{"formula": "orthorhombic VOCl", "sg": "Pmmn", "case": "T/K = 300", "xc": "r2SCAN+U+rVV10", "phonon thermal conductivity in the a direction inside one 100 nm grain [W/m-K]": 14, "intragrain lattice thermal conductivity along b for a grain size of 100 nm [W/m-K]": 12, "lattice thermal conductivity κ_L of an individual 100 nm crystallite along the c axis [W/m-K]": 0.74}
{"formula": "hexagonal Ru2Rb3Cl9", "sg": "P63/mmc", "case": "T/K = 300", "xc": "r2SCAN+rVV10", "phonon thermal conductivity in the a direction inside one 100 nm grain [W/m-K]": 0.55, "intragrain lattice thermal conductivity along b for a grain size of 100 nm [W/m-K]": 0.55, "lattice thermal conductivity κ_L of an individual 100 nm crystallite along the c axis [W/m-K]": 0.60}
{"formula": "monoclinic HfNF", "sg": "P21/c", "case": "T/K = 600", "xc": "r²SCAN", "phonon thermal conductivity in the a direction inside one 100 nm grain [W/m-K]": 1.5, "intragrain lattice thermal conductivity along b for a grain size of 100 nm [W/m-K]": 3.7, "lattice thermal conductivity κ_L of an individual 100 nm crystallite along the c axis [W/m-K]": 4.6}
{"formula": "alpha-cristobalite GeO2", "sg": "P41212", "case": "T/K = 600", "xc": "r²SCAN", "phonon thermal conductivity in the a direction inside one 100 nm grain [W/m-K]": 2.1, "intragrain lattice thermal conductivity along b for a grain size of 100 nm [W/m-K]": 2.1, "lattice thermal conductivity κ_L of an individual 100 nm crystallite along the c axis [W/m-K]": 3.2}
{"formula": "orthorhombic TiRb2P2", "sg": "Ibam", "case": "T/K = 600", "xc": "r2SCAN+rVV10", "phonon thermal conductivity in the a direction inside one 100 nm grain [W/m-K]": 0.51, "intragrain lattice thermal conductivity along b for a grain size of 100 nm [W/m-K]": 0.40, "lattice thermal conductivity κ_L of an individual 100 nm crystallite along the c axis [W/m-K]": 2.0}
{"formula": "hexagonal Mo3WTe2S6", "sg": "P-6m2", "case": "T/K = 300", "xc": "r2SCAN+rVV10", "remark": "metallic, and in good metals electrons carry most of the heat; the lattice part leaves out scattering by electrons, so may be too high", "phonon thermal conductivity in the a direction inside one 100 nm grain [W/m-K]": 30, "intragrain lattice thermal conductivity along b for a grain size of 100 nm [W/m-K]": 30, "lattice thermal conductivity κ_L of an individual 100 nm crystallite along the c axis [W/m-K]": 0.29}
{"formula": "orthorhombic CoNa2Cl4", "sg": "Pnma", "case": "T/K = 300", "xc": "r2SCAN+U", "phonon thermal conductivity in the a direction inside one 100 nm grain [W/m-K]": 0.64, "intragrain lattice thermal conductivity along b for a grain size of 100 nm [W/m-K]": 0.88, "lattice thermal conductivity κ_L of an individual 100 nm crystallite along the c axis [W/m-K]": 1.1}
{"formula": "Mg6Se5S", "sg": "C2/m", "case": "at 300 K", "xc": "r²SCAN", "phonon thermal conductivity in the a direction inside one 100 nm grain [W/m-K]": 2.9, "intragrain lattice thermal conductivity along b for a grain size of 100 nm [W/m-K]": 2.8, "lattice thermal conductivity κ_L of an individual 100 nm crystallite along the c axis [W/m-K]": 2.9}